1. near-interfacial V_O defect with one H atom added, a-ZrO2 on a-Al2O3, distance from interface 1 into the amorphous Al2O3: 1.9 Å: HISS (remark: one site in one model; shallow levels aren't counted; the passivant doesn't stay bonded at the defect; includes a wider rearrangement of the stack) stable charge state at the a-ZrO2 VBM 3 e, q(EF = E_CBM), a-ZrO2 1 e
2. oxygen vacancy near the a-ZrO2/a-SiO2 interface, distance from interface 1 into the amorphous ZrO2: 0.3 Å: HISS (remark: one site in one model; shallow levels aren't counted; a lower structure may be missing) stable charge state at the a-ZrO2 VBM 2 e, q(EF = E_CBM), a-ZrO2 -2 e